DFT results

Q: What does r2SCAN+rVV10 give for La6Sb2As3Te (C2/m)?
A: The DOS-weighted average of E − EF over occupied Sb 5p states is -1.98 eV, the number of 4s electrons per arsenic atom in filled states is 1.5, the DOS-weighted average of E − EF over occupied As 4s states is -10.35 eV, the number of 4p electrons per arsenic atom in filled states is 3.8, the DOS-weighted average of E − EF over occupied As 4p states is -2.37 eV and the number of 5s electrons per tellurium atom in filled states is 1.6.

Q: What does r2SCAN+rVV10 give for Na3Ce2MnSe6 (C2/m)?
A: The DOS-weighted average of E − EF over occupied Se 4p states is -2.27 eV.

Task: estimate the r2SCAN+rVV10 result for PbY5Te4 (I4/m).
Answer: DOS-weighted average of E − EF over occupied Te 5s states -12.89 eV, number of 5p electrons per tellurium atom in filled states 4.5 and DOS-weighted average of E − EF over occupied Te 5p states -4.58 eV

Task: estimate the r2SCAN+rVV10 result for LaAuBi2 (I4/mmm).
Answer: DOS-weighted average of E − EF over occupied Bi 6s states -10.97 eV, number of 6p electrons per bismuth atom in filled states 3.3 and DOS-weighted average of E − EF over occupied Bi 6p states -2.59 eV

Task: estimate the r2SCAN meta-GGA result for Co2GeS4 (Fd-3m).
Answer: DOS-weighted average of E − EF over occupied S 3p states -4.65 eV

Q: What does r2SCAN+rVV10 give for NbAsSe3 (Pnma)?
A: The DOS-weighted average of E − EF over occupied Se 4p states is -3.45 eV.

Task: estimate the r2SCAN meta-GGA result for ZnMnHfS4 (Imma).
Answer: DOS-weighted average of E − EF over occupied S 3p states -3.54 eV

Q: What does r2SCAN+rVV10 give for SrEuAg2Sb2 (P-3m1)?
A: The DOS-weighted average of E − EF over occupied Sb 5s states is -10.00 eV, the number of 5p electrons per antimony atom in filled states is 4.3 and the DOS-weighted average of E − EF over occupied Sb 5p states is -2.84 eV.

Q: What does r2SCAN meta-GGA give for SnAs3 (Pmm2)?
A: The DOS-weighted average of E − EF over occupied As 4p states is -3.63 eV.

Q: What does r2SCAN meta-GGA give for La2Ni4CuP3 (P-4m2)?
A: The DOS-weighted average of E − EF over occupied Cu 3d states is -3.18 eV, the number of 3p electrons per phosphorus atom in filled states is 3.8 and the DOS-weighted average of E − EF over occupied P 3p states is -4.20 eV.

Task: estimate the r2SCAN meta-GGA result for Y4As2PSe (P2/m).
Answer: DOS-weighted average of E − EF over occupied P 3p states -3.10 eV, number of 4p electrons per selenium atom in filled states 4.7 and DOS-weighted average of E − EF over occupied Se 4p states -4.79 eV

Task: estimate the r2SCAN meta-GGA result for Dy3PbC (Pm-3m).
Answer: DOS-weighted average of E − EF over occupied C 2p states -2.58 eV